First-principles data

Calculations on InCr₂Cl₆ (space group P-31m) with r²SCAN yield an a-axis lattice constant of 6.293 Å, a c of 7.019 Å, a crystallographic density D_x of 2.977 g/cc, an average nearest-neighbour interatomic distance of 2.504 Å and a shortest interatomic distance d_min of 2.423 Å. Calculations on the point defect V_Sn⁰ (site 4 of 8) in Sn₈InCu₄Au₃ (space group P3m1) (vs. pure elements, 48 atoms/cell) with PET-OMAD-S (machine-learned potential) yield a defect formation energy of 1.6 eV. With PET-OMat-S (machine-learned potential), we obtain for a (11-20) slab of CoLiRb₂Cl₆ (space group P-3m1) (13.7 Å thick film) a surface energy γ of 0.1 J m-2. Calculations on ordered Mg₀.₅Zn₀.₅S₀.₅Se₀.₅ (space group Cm) with HSE06 yield a volume per atom of 23 Å³/atom. With HSE06, we obtain for the point defect V_P⁰ in In₄N₃P (space group P3m1) (32-site supercell) a DOS within ~0.4 eV of E_F of 0.093 states/eV per atom. Calculations on a (100) surface slab of InTlSe (approximately 11 Å thick, indexed in the ordered unit cell, with K on the outermost Tl sites) with GGA-PBEsol yield an electron affinity (EA) of 2.0 eV. With r²SCAN, we obtain for a (001) slab of SnTe₃ (space group P4/nmm) (12.9 Å thick film) an electron work function of 5.1 eV. With r²SCAN, we obtain for a (110) slab of Al₅Ni₄Rh (space group P4/mmm) (6.1 Å thick film) a surface energy γ of 1.8 J m-2. Calculations on a (001) slab of NiBaGe (space group Cmce) (15.4 Å thick film) with HSE06 yield a computed band gap of 0.0 eV. With LDA, we obtain for the (010) surface of MgHgZnS3 (space group Imm2) (8.0 Å film) (remark: doubtful: it includes the strain energy of another functional's geometry) a surface energy γ of 0.6 J m-2. Calculations on a (10-10) slab of V₃Ag₂S₆Te (space group P-62m) (9.4 Å thick film) with r²SCAN yield a DOS within ~0.2 eV of E_F of 0.400 states/eV per atom. Calculations on the point defect Ga_Mg in Zn₄Cu₂Mg (space group I4/mmm) (1 of 4 replaced) with r²SCAN+rVV10 yield a substitutional energy of 0.8 eV. Calculations on Ga₂BaSi₂ (space group Cmcm) with r²SCAN+SOC yield a DOS within ~0.2 eV of E_F of 0.131 states/eV per atom. Calculations on Co₂Fe₃CrY₂C₂ (space group Fmmm) with GGA-PBEsol yield an average bond length from Cr to its 2 closest atoms of 1.995 Å. Calculations on Sc₃AsTe₃ (space group P2₁/m) with AM05 yield a DOS within ~0.4 eV of E_F of 0.224 states/eV per atom. With r²SCAN, we obtain for TaAgCu₂SSe₃ (space group Cm) a crystallographic density D_x of 5.818 g/cc, an average nearest-neighbour interatomic distance of 2.390 Å, an a-axis lattice constant of 8.082 Å, a unit cell dimension b of 7.947 Å, a c of 6.089 Å and an angle β between the conventional lattice vectors a and c of 91.69 deg. With GGA-PBEsol, we obtain for a (110) slab of CuNi₄Pt₅ (space group P4/mmm) (5.7 Å thick film) an electron work function of 5.4 eV. With r²SCAN, we obtain for a (100) slab of NiSi₂P₃ (space group Imm2) (3.5 Å thick film) a surface energy γ of 0.8 J m-2. With r²SCAN+rVV10+SOC, we obtain for the point defect Cd_Pd in Sn₂AuPd₃Sb₆ (space group R-3) (1 of 6 replaced) (remark: doubtful: it includes the strain energy of another functional's geometry) a substitutional energy of 1.6 eV. Calculations on V2CrB6 (space group P6/mmm) with rMS-RPBEl (remark: doubtful: it includes the strain energy of another functional's geometry) yield an E_f of -0.6 eV atom⁻¹. With HSE06, we obtain for the point defect v_Ta⁰ (site 1 of 4) in NbTa₄VC₆ (space group P3m1) (vs. pure elements, 48 atoms/cell) (remark: doubtful: it includes the strain energy of another functional's geometry) a defect formation energy of 5.1 eV. Calculations on CuInSnSe4 (space group Imma) with HSE06 yield a volume per atom of 24 Å³/atom. Calculations on the point defect V_Te⁰ (site 3 of 7) in Bi₂Sb₄S₂Te₇ (space group P3m1) (vs. pure elements, 45 atoms/cell) with HSE06+D3(BJ) (remark: doubtful: it includes the strain energy of another functional's geometry) yield a defect formation energy of 1.9 eV. Calculations on the point defect Hf_Zr in B33 AlZr (1 of 12 replaced) with GGA-PBEsol yield a DOS within ~0.4 eV of E_F of 0.811 states/eV per atom.